r2SCAN predicts that monoclinic double perovskite Sr2CaMoO6 (partner: Ag(001), face: (1 1 -1)) has an adhesion work on the Ag(001) surface (r2SCAN meta-GGA) of 0.55 J m⁻² and a ratio of work of adhesion to work of cohesion for the interface with Ag(001) (DFT-r2SCAN) of 0.27.
r2SCAN predicts that CaSc2O4 (space group Pnma) has an adhesion work on the Ag(001) surface (r2SCAN meta-GGA) of 0.39 J m⁻².
r2SCAN predicts that BaZnS2 (space group Pnma) (partner: Ag(001), face: (0 0 1)) has an adhesion work on the Ag(001) surface (r2SCAN meta-GGA) of 0.54 J m⁻², a ratio of work of adhesion to work of cohesion for the interface with Ag(001) (DFT-r2SCAN) of 0.27 and an interface energy γ_int with the (001) face of silver from r²SCAN of 1.05 J m⁻².
r2SCAN gives CuBe2GaS4 (space group I-42m) an adhesion work on the Ag(001) surface (r2SCAN meta-GGA) of 0.68 J m⁻² and a ratio of work of adhesion to work of cohesion for the interface with Ag(001) (DFT-r2SCAN) of 0.34.
r2SCAN predicts that Sc2OSe2 (space group C2/m) (partner: Ag(001), face: (0 1 0)) has an adhesion work on the Ag(001) surface (r2SCAN meta-GGA) of 0.56 J m⁻², a ratio of work of adhesion to work of cohesion for the interface with Ag(001) (DFT-r2SCAN) of 0.28 and an interface energy γ_int with the (001) face of silver from r²SCAN of 0.99 J m⁻².
r2SCAN predicts that zircon-type ScVO4 (space group I41/amd) has an adhesion work on the Ag(001) surface (r2SCAN meta-GGA) of 0.33 J m⁻², an interface energy γ_int with the (001) face of silver from r²SCAN of 1.31 J m⁻² and a ratio of work of adhesion to work of cohesion for the interface with Ag(001) (DFT-r2SCAN) of 0.17.
r2SCAN predicts that Sc2Si2O7 (space group P21/c) has an adhesion work on the Ag(001) surface (r2SCAN meta-GGA) of 0.26 J m⁻², an interface energy γ_int with the (001) face of silver from r²SCAN of 1.83 J m⁻² and a ratio of work of adhesion to work of cohesion for the interface with Ag(001) (DFT-r2SCAN) of 0.13.
r2SCAN gives BaTa2Nb2O6 (space group P4/mmm) (partner: Ag(001), face: (0 0 1)) an adhesion work on the Ag(001) surface (r2SCAN meta-GGA) of 0.81 J m⁻² and a ratio of work of adhesion to work of cohesion for the interface with Ag(001) (DFT-r2SCAN) of 0.41.
r2SCAN predicts that Cu2CdIn2Se5 (space group C2221) (partner: Ag(001)) has an adhesion work on the Ag(001) surface (r2SCAN meta-GGA) of 0.67 J m⁻², a ratio of work of adhesion to work of cohesion for the interface with Ag(001) (DFT-r2SCAN) of 0.34 and an interface energy γ_int with the (001) face of silver from r²SCAN of 0.86 J m⁻².
r2SCAN predicts that lithiowodginite (LiTa3O8) (partner: Ag(001), face: (1 1 0)) has an adhesion work on the Ag(001) surface (r2SCAN meta-GGA) of 0.19 J m⁻², a ratio of work of adhesion to work of cohesion for the interface with Ag(001) (DFT-r2SCAN) of 0.10 and an interface energy γ_int with the (001) face of silver from r²SCAN of 1.81 J m⁻².
r2SCAN gives ScSe3 (space group Cmcm) an adhesion work on the Ag(001) surface (r2SCAN meta-GGA) of 0.51 J m⁻², an interface energy γ_int with the (001) face of silver from r²SCAN of 0.54 J m⁻² and a ratio of work of adhesion to work of cohesion for the interface with Ag(001) (DFT-r2SCAN) of 0.25.
r2SCAN gives Mg3MoO6 (space group R-3) (partner: Ag(001)) an adhesion work on the Ag(001) surface (r2SCAN meta-GGA) of 0.50 J m⁻², a ratio of work of adhesion to work of cohesion for the interface with Ag(001) (DFT-r2SCAN) of 0.25 and an interface energy γ_int with the (001) face of silver from r²SCAN of 1.59 J m⁻².